Calculated properties

2H-WSe2 was studied in B3LYP, where its calculated maximum gap around the Fermi energy equals 2.011 eV and its calculated energy gap between occupied and unoccupied states equals 2.011 eV. In the lab, WSe2 (P63/mmc) shows a band gap of 1.2 eV (indirect).
A freestanding sheet of MoSTe [Cm, #8] (2-layer slab) was studied in rVV10, where its average nearest-neighbor distance ⟨dNN⟩ equals 2.536 Å, its z_max − z_min of the atomic positions equals 10.75 Å and its mean interlayer spacing ⟨d⟩ equals 6.884 Å.
Within PBE+D3(BJ), the (100) surface of Ca2Au2Pb [P4/mbm] (3.9 Å film) (remark: doubtful) is found to have an electronic density of states near the Fermi level (within about 0.2 eV) of 0.568 states/eV per atom.
Within r2SCAN, a V_Zr^{0} center in zirconium titanium oxide (ZrTi3O8) [Cmmm, #65] (relative to the pure elements, supercell of 48 atoms) (remark: doubtful) is found to have an energy of formation of 16.84 eV.